Task: estimate the r²SCAN result for an In atom (bonded to 5 O; 3.32 Å from the defect) at an O vacancy (charge +2; the missing O was bonded to 2 In, 1 Ga and 1 Zn; nearest metals In at 2.3 Å, In at 2.5 Å, Ga at 2.5 Å, Zn at 2.5 Å and In at 3.3 Å) in amorphous InGaZnO_x (In/Ga/Zn molar ratio 1/2/1) (remark: not checked against measurements; a learned potential made the glass; without the cell's charged background, about 0.2 eV higher per unit of positive charge; with the core hole its sign may differ).
Answer: In 1s binding energy shift in the initial-state approximation, relative to the In mean in the pristine film 0.42 eV and initial-state chemical shift of the In 1s XPS binding energy from the same atom's defect-free value 0.28 eV

Q: What does r²SCAN give for a Ru interstitial defect ($\mathrm{Ru_{i}}$) in rhombohedral LaAlO$_3$ (remark: the spin is unsure; a lower state may be missing)?
A: The number of singly occupied orbitals in the 0 charge state is 0.0, the Ru local moment for q = +6 (PAW sphere) is 0.77 Bohr magnetons, the Ru local moment for q = +5 (PAW sphere) is 0.56 Bohr magnetons, the Ru local moment for q = +3 (PAW sphere) is 1.98 Bohr magnetons, the Ru local moment for q = +2 (PAW sphere) is 1.49 Bohr magnetons and the Ru local moment for q = +1 (PAW sphere) is 0.84 Bohr magnetons.

Q: What does HSE06 ΔSCF on r²SCAN+rVV10 geometries give for a surface Zn atom (bonded to 3 O, and to O of the adsorbate; 1.4 Å below the adsorbate-free surface's top heavy atom) beside intact adsorbed acetylacetone (enol) on hydroxylated wurtzite ZnO(0001) with a bridging OH density of 5.6 × 10¹⁴ cm⁻² (coverage 0.92 per nm²) (remark: the slab has an unscreened polarization field; the slab's own field lowers the top's lines by roughly 0.2 eV against the substrate's; its calibration, in a metal, may not carry over; at best metastable, as a reacted form is lower; a bond of the surface opens)?
A: The Zn 2p3/2 BE (vs. E$_{vac}$ of the adsorbate-free surface, one-point calibration to experiment) is 1024.51 eV.

Q: What does binary-encounter-Bethe (BEB) theory on G0W0 levels//ωB97X-D3(BJ) give for gaseous SiMe2I2 (name: diiododimethylsilane) (remark: this method missed its lab check)?
A: The maximum total electron ionization cross section σ$_{max}$ is 20.7 Å².